Calculated properties

Formula & Space group & Case & Functional & Result \\
\hline
ordered CdS0.2Te0.8 & R3m, #160 & ε_[1-100] = -0.8%, uniaxial & PBEsol & strain energy per atom 0.261 meV atom⁻¹; axial stress under uniaxial loading (tensile positive) -0.324 GPa \\
WC-type ZrS & P-6m2 & -2% biaxial strain in the (10-10) plane & HSE06 & strain energy per atom 13.25 meV atom⁻¹; direction-averaged in-plane stress σ_ip (positive for tension) -6.241 GPa \\